Calculated properties

MoN [P63/mmc]; PW91 (remark: doubtful: it includes the strain energy of another functional's geometry); E_f: -0.44 eV per atom; vs measured: MoN (phase not stated): formation enthalpy = -70 kJ/mol
SiCoGe [P-62m]; DFT-PBE (remark: doubtful: it includes the strain energy of another functional's geometry); E_f: 0.30 eV per atom
Pb3C2Ge [P3m1]; DFT-PBEsol; E_f: 1.19 eV per atom
AgAlSTe [R3m]; DFT-PBEsol; E_f: -0.37 eV per atom
SbBr4 [Cmmm]; PBE+D3(BJ); E_f: -0.69 eV per atom
FeSi-type RuSi [P213]; DFT-PBE; E_f: -0.63 eV per atom; vs measured: RuSi (phase not stated): formation enthalpy = -67 kJ/mol, or -0.347 eV/atom (298 K)
ErNb [P-6m2]; PET-OMat-S (machine-learned potential); E_f: 0.39 eV per atom
LaLu3S4 [Pm-3m]; DFT (LDA) (remark: doubtful: it includes the strain energy of another functional's geometry); E_f: -2.04 eV per atom
WSn3Te8 [P-6m2]; optB88-vdW; E_f: 0.10 eV per atom
InS [P63/mmc]; DFT (LDA); E_f: -0.63 eV per atom; vs measured: InS (Pnnm): formation enthalpy = -138.1 kJ/mol (298.15 K)
CdSc4Te7 [P-3m1]; rev-vdW-DF2; E_f: -1.06 eV per atom
RuCo4Si10 [Immm]; DFT-PBE; E_f: -0.42 eV per atom
Al4O5 [Cmcm]; DFT-PBE (remark: doubtful: it includes the strain energy of another functional's geometry); E_f: -2.53 eV per atom
SrErFe4O7 [C2]; PBE+U; E_f: -2.23 eV per atom
Na2KInF6 [Fm-3m]; DFT (LDA) (remark: doubtful: it includes the strain energy of another functional's geometry); E_f: -2.82 eV per atom
WMoO6 [P4/mmm]; DFT-PBE (remark: doubtful: it includes the strain energy of another functional's geometry); E_f: -1.98 eV per atom
Ga3O4Cl [P4/mmm]; MACE-MPA-0 (machine-learned potential); E_f: -1.41 eV per atom
Nb2WMoS8 [Pmm2]; revTPSS (remark: doubtful: it includes the strain energy of another functional's geometry); E_f: -0.96 eV per atom
Ca3ZnO4 [P4/mmm]; DFT-PBEsol; E_f: -2.58 eV per atom
CuNiAs2O7 [P21]; PBE+U; E_f: -1.44 eV per atom
Au2Cu2BiSb [I4mm]; DFT-r2SCAN (remark: doubtful: it includes the strain energy of another functional's geometry); E_f: 0.04 eV per atom
Ag5PS4 [Cmc21]; MACE-MPA-0 (machine-learned potential); E_f: -0.07 eV per atom
Tl3PBr6 [Fm-3m]; SevenNet-0 (machine-learned potential); E_f: -0.64 eV per atom
GaBN2 [Pmm2]; MACE-MPA-0+D3(BJ) (machine-learned potential); E_f: -0.53 eV per atom